Task: estimate the DFT-r2SCAN result for La5ZnSi2 (I4/mcm).
Answer: elastic stiffness constant C11 86.4 GPa, elastic stiffness constant C12 35.1 GPa, elastic stiffness constant C13 32.4 GPa, elastic stiffness constant C33 44.9 GPa, elastic stiffness constant C44 21.4 GPa and elastic stiffness constant C66 22.9 GPa